Computed values

At the r2SCAN meta-GGA level, CaLaMg2Au4 (space group P4/mmm) shows a Re(ε) at 633 nm of -9.5 and an imaginary permittivity ε″ at 633 nm of 6.8.

At the r²SCAN+rVV10 level, Cs$_2$NaNdI$_6$ (space group Fm$\bar{3}$m) shows a m$_e$* (DOS) of 3.8 m_e, a CB effective density of states at 300 K of 1.8e+20 per cm³, a gap to the next-higher conduction band of 0.00 eV, a hole effective mass m$_h$* of 1.4 m_e, a m$_{dh}$* of 5.4 m_e and a VB effective density of states at 300 K of 3.2e+20 per cm³.